An O atom (bonded to 2 In and 1 Ga; to 2 In, 1 Ga and 1 Zn without the defect; 3.24 Å from the defect) at an O vacancy (charge +2; the missing O was bonded to 1 In and 3 Zn; nearest metals Zn at 1.9 Å, Zn at 2.1 Å, In at 2.6 Å, Zn at 2.9 Å and Ga at 3.3 Å) in InGaZnO4 quenched into the amorphous state at 270 K ps⁻¹ was studied in r²SCAN (remark: not checked against measurements; a learned potential made the glass; includes a lasting rearrangement of the glass; without the cell's charged background, about 0.2 eV higher per unit of positive charge; with the core hole its sign may differ), where its initial-state O 1s core-level binding energy shift relative to the O average in the defect-free film equals -0.50 eV and its defect-induced initial-state shift in the O 1s binding energy of the same atom equals -0.43 eV.

the reaction Rh(acac)(cod)* → Rh(cod)* + acac* on Rh(111) precovered with 3.8 NH per nm² (1.57 nm² cell, acac: acetylacetonate, cod: 1,5-cyclooctadiene) was studied in harmonic transition-state theory on r2SCAN+rVV10//rev-vdW-DF2 (remark: the same calculation in rev-vdW-DF2 missed its lab check on clean surfaces' barriers; any barrier to entering the layer is left out; DFT didn't follow the whole path; the slab's lower magnetic state isn't used; may be too fast, as any rise to the separated fragments isn't counted), where its log10 γ (reaction probability per gas-phase collision with the surface, no blocking by the layer, 300 °C) equals 0.0.

Within r2SCAN+rVV10, Pt(MeCp)Me3 adsorbed on hydroxylated rutile SnO2(110), with 4.7 terminal OH and 4.7 bridging OH per nm² (coverage 0.78 per nm², intact) (remark: the gap nearly closes, so it's sensitive to the cell and method) is found to have a shortest nonbonded H···O distance between adsorbate H and surface O of 2.56 angstrom.

Within HSE06 ΔSCF on r2SCAN geometries, an In atom (with a share of the trapped electrons; neighbours O at 2.14, 2.16 and 2.17 Å; nearest metal Ga at 2.67 Å; 3.5 Å from the defect) at interstitial H (charge -1; as a hydroxyl; nearest metals Ga at 2.4 Å, Ga at 2.5 Å, In at 2.7 Å, In at 2.7 Å and Ga at 2.7 Å) in amorphous In-Ga oxide (In:Ga = 1:1) (remark: not checked against measurements; a learned potential made the glass; metals trap two of the electrons, and in HSE06 such forms are almost never as stable as charge +1; includes a lasting rearrangement of the glass; without the cell's charged background, about 0.2 eV higher per unit of positive charge) is found to have an In 3d core-level shift (CLS) from the mean In binding energy in the pristine film of -0.56 eV.

Within DFT-LDA, an α-In2Se3-type monolayer of In2S3 (at +2% biaxial strain, in a form with sixfold metals and the middle anion moved towards a lower metal, on the polar form's lattice) (remark: not checked against measurements) is found to have a total energy minus that of the polar structure of 7.39 meV per 5-atom cell.

Within B2GP-PLYP-D3(BJ)//ωB97X-D3(BJ), the gas-phase dissociative electron attachment e⁻ + Si2H5Cl → SiH2ClSiH2⁻ + H (parent molecule: chlorodisilane) (remark: not checked against measurements) is found to have a 0 K thermochemical limit for the reaction of 1.61 eV.

oxygen-vacancy–nitrogen complex near the interface of an amorphous HfO2 film on amorphous InGa3Zn2O8 (at a depth of 2.0 Å in amorphous HfO2 from interface 1) was studied in r²SCAN (remark: one site in one model; includes a wider rearrangement of the stack; a lower structure may be missing; not checked against measurements), where its binding energy of N relative to a free N atom (positive if bound), charge state +2 before and after binding equals 1.35 eV, its detachment energy of nitrogen as a free atom when the Fermi level lies at the valence band edge of amorphous InGa3Zn2O8 equals 5.85 eV, its E_bind of N (isolated-atom reference, positive = stable against loss of the atom), EF at mid-gap of amorphous InGa3Zn2O8 equals 4.14 eV and its dissociation energy for release of a free N atom, EF = E_CBM of a-InGa3Zn2O8 equals 2.43 eV.

Cu3 cluster on Cu(100) (putative global minimum, unreacted with the surface) was studied in r2SCAN+rVV10 (remark: this method missed its lab check), where its island binding energy per atom with respect to well-separated adatoms (> 0 if bound) equals 0.27 eV, its adatom detachment energy (one atom, final state an isolated adatom) equals 0.44 eV, its energy per atom relative to the bulk metal equals 0.46 eV and its binding energy per atom relative to free atoms (positive = bound) equals 3.68 eV.